Simulation summary

| crystal | symmetry | theory | remark | ΔH_f [eV per atom] | experiment |
|---|---|---|---|---|---|
| scandium niobate | Pnc2, orthorhombic | r2SCAN+D3(BJ)-ATM | - | -3.37 | - |
| ordered K0.25Na0.25Li0.5BeSb | C2/m, monoclinic | r²SCAN | - | -0.29 | - |
| Cd6S5Te | P3m1 | PET-OMat-S (machine-learned potential) | - | -0.59 | - |
| Zr2AsP | R3m | MACE-MPA-0 (machine-learned potential) | - | -1.27 | - |
| C15 LaNi2 | Fd-3m | r2SCAN+rVV10 | - | -0.26 | LaNi2 (phase not stated): formation enthalpy -59.9 kJ/mol |
| Hf3STe3Se2 | P1, triclinic | r2SCAN+D3(BJ)+SOC | doubtful: it includes the strain energy of another functional's geometry | -1.31 | - |
| NiYSi | P63/mmc, hexagonal | PET-OMat-S (machine-learned potential) | - | -0.80 | - |
| Al3BP4 | P-4m2 | PBEsol | - | -0.36 | - |